Calculated properties

Task: estimate the r²SCAN result for interstitial H near the interface of monoclinic HfO2(001) on amorphous SiO2 (0.9 Å into the amorphous SiO2 from interface 1, bonded to 1 O at charge +1, bonded to 1 Si at charge -1) (remark: one site in one model; a metastable level in HSE06; the H stays a proton, with its electrons on the stack's own atoms; the same calculation in HSE06 missed its lab check).
Answer: (0/-1) charge transition level above the VBM of monoclinic HfO₂ 2.00 eV